Formula & Space group & System & Functional & Remark & Surface energy [J/m²] & lab value \\
\hline
ordered RuGe$_{0.5}$Si$_{0.5}$(001) & P2$_{1}$ & film thickness 9.5 Å & DFT (PBEsol) & - & 2.47 & - \\
CuAu-type NaBi(110) & - & film thickness 7.2 Å & DFT (PBEsol) & - & 0.45 & - \\
ordered Zr$_{0.5}$Ti$_{0.5}$Si(100) & Pmn2$_{1}$ & film thickness 3.7 Å & DFT (PBEsol) & - & 2.14 & - \\
AlN & F-43m & (110) surface, 12.4 Å film & PET-OMat-S (machine-learned potential) & - & 2.27 & - \\
strontium tin sulfide SrSnS$_{2}$ & P2$_{1}$/c & (010) facet, film thickness 17.5 Å & r2SCAN meta-GGA & - & 0.29 & - \\
ZrO2 & P42/nmc & (100) surface, 9.0 Å film & DFT (PBEsol) & doubtful: it includes the strain energy of another functional's geometry & 1.51 & ZrO2 (tetragonal, P42/nmc): mean surface energy = 0.9 J/m² (nanostructure, surface enthalpy, nanocrystalline samples, area from XRD crystallite size, oxide melt solution calorimetry) \\
CuTe$_{2}$I(100) & P2$_{1}$/c & film thickness 7.9 Å & DFT (PBEsol) & - & 0.58 & - \\
ordered Cd$_{0.5}$Zn$_{0.5}$Se$_{0.5}$Te$_{0.5}$(11$\bar{2}$0) & P3m1 & film thickness 4.3 Å & DFT (PBEsol) & - & 0.17 & - \\
ordered Sc$_{0.5}$In$_{0.5}$N(110) & P4/mmm & film thickness 6.8 Å & PET-OMAD-S (machine-learned potential) & - & 1.06 & - \\
rhombohedral Bi & R-3m & (10-11) surface, 15.1 Å film & PBE+D4 & - & 0.48 & Bi (phase not stated): mean surface energy = 0.501 J/m² (509 to 518 K) \\
Al2AsSb & R3m & (11-20) surface, 10.5 Å film & SCAN & doubtful: it includes the strain energy of another functional's geometry & 0.70 & - \\
anti-NiAs-type niobium nitride(10$\bar{1}$0) & - & film thickness 10.3 Å & PET-OMat-S (machine-learned potential) & - & 1.77 & - \\